(2×1)-reconstructed Si(100) surface with each dimer atom capped by one Cl, C atom (in CH3; bonded to 3 H, and to Si of the surface) of reacted AlMe2(OiPr) (split into C4H10AlClO (with Cl from the slab, with no bond to the surface) and CH3 (on Si)), coverage 0.85 per nm²; r²SCAN ΔSCF on r²SCAN+rVV10 geometries (remark: not checked against measurements; other products may be lower); C 1s binding energy shift relative to C bonded to 3 H and Al in gas-phase AlMe2(OiPr): -0.29 eV; initial-state part of the C 1s shift (relative to C bonded to 3 H and Al in gaseous AlMe2(OiPr)): 1.80 eV; final-state (screening) part of the C 1s shift (relative to C bonded to 3 H and Al in gaseous AlMe2(OiPr)): -2.09 eV
SiF₂I* → SiFI* + F* on the Si-terminated Mo₃Si(110) surface; optB88-vdW//rev-vdW-DF2 (remark: not checked against measurements); energy of reaction with all species adsorbed separately: 0.45 eV
atomic Cl adsorbed on fluorinated α-Al2O3(0001), with 5.1 terminal F and 5.1 bridging F per nm², coverage 0.73 per nm²; RPBE-D3//r²SCAN+rVV10 (remark: not checked against measurements); adsorption energy E_ads (negative = exothermic): -0.41 eV; energy of adsorption from half an isolated Cl₂ molecule: 0.89 eV
alpha-quartz silica, Be replacing Si, charge -1, spin 1/2, about C1 symmetry, nucleus: Si with 4 O at 1.61 to 1.62 Å, 1.61 Å from the atom with the most spin; PBEsol on HSE06 geometries; Voronoi spin population of the atom: 0.005 electrons